Computed values

- Ga1 Ni1 P1 (No. 216): DFT (PBEsol) cell volume per atom 14 A^3/atom
- Ag3VTe4 (P-43m): LAK cell volume per atom 36 A^3/atom
- Cs1 Cu1 S1 (No. 63): PET-OMat-S (machine-learned potential) cell volume per atom 34 A^3/atom
- Ca1 O6 W1 Zn2 (No. 146): DFT (PBEsol) cell volume per atom 12 A^3/atom